Calculated properties

SOGGA gives Sr2ScTaO6 (P4/mmm) (remark: doubtful) a directional harmonic mean hole mass ⟨1/mh*⟩⁻¹ of 0.756 m_0. DFT-PBEsol gives tetragonal MgAuCu2 (I4/mmm, #139) a direction-averaged ρλ of 8.288 10⁻¹⁶ Ω m², a resistivity–mean free path product in the basal plane of 9.046 10⁻¹⁶ Ω m², a c-axis resistivity–mean free path product of 7.097 10⁻¹⁶ Ω m², a Voigt-Reuss-Hill Poisson ratio ν_VRH of 0.335, a longitudinal sound velocity vl (polycrystalline) of 4.255 km s⁻¹ and a vt (polycrystal) of 2.119 km s⁻¹. TM gives tetragonal Hf2AgCu (P4mm, #99) an enthalpy of formation of -0.11 eV/atom. DFT-PBEsol gives monoclinic MnZnCl2 (C2/m, #12) a polycrystalline shear modulus in the Voigt-Reuss-Hill approximation of 6.04 GPa, a Hill-averaged Young's modulus of 15.25 GPa, a largest normal-mode wavenumber at the simulation cell's Brillouin-zone center of 259.7 cm⁻¹, a max. atomic spin moment ms of 4.365 Bohr magnetons, a Voigt-Reuss-Hill Poisson ratio ν_VRH of 0.262 and a longitudinal sound velocity vl (polycrystalline) of 2.391 km s⁻¹. DFT (r2SCAN) gives Zr4CN2O (P2/m) a Zr-site bond length averaged over the 6 nearest neighbours of 2.312 Å. MVS gives tetragonal LuCu2GaS4 (I-4, #82) an effective mass of electrons of 0.33 m_0. TASK gives BeCdSe2 (Pmn21) (remark: doubtful) a directional harmonic mean hole mass ⟨1/mh*⟩⁻¹ of 0.771 m_0. DFT (r2SCAN) gives orthorhombic Y2NiZnSi2 (Pmm2, #25) (at 5 GPa) a lowest Γ-point phonon frequency excluding acoustic modes (imaginary reported as negative) of 119.1 cm⁻¹. N12 gives orthorhombic ordered Ge1.5Si1.5C (Pmm2, #25) (at 6 GPa) a density of states within about 0.2 eV of the Fermi energy of 0.071 states/eV per atom. SCAN+rVV10 predicts that orthorhombic Ti2TaSi6 (C222, #21) has a volume per atom of 14.0 Å³ per atom. HSE12 predicts that monoclinic Mg2Zn2SnSiO8 (C2/m, #12) has a theoretical E_gap of 4.95 eV. DFT-PBEsol predicts that tetragonal Ga4BAs5 (I-4m2, #119) (-1% uniaxial strain along [100]) has a lowest Γ-point phonon frequency excluding acoustic modes (imaginary reported as negative) of 58.52 cm⁻¹.